DFT results

DFT-r2SCAN run on YSc2In3N6 (No. 99), neutral Sc monovacancy (site 1 of 2), 48-atom supercell finished: avg. 1NN radial relaxation around the defect (+ outward, − inward) = 0.147 angstrom, largest displacement of a host atom = 0.177 angstrom
vdW-DF-C09 run on Zr2NiCu (P21/m) (remark: doubtful: it includes the strain energy of another functional's geometry) finished: formation enthalpy = -0.29 eV per atom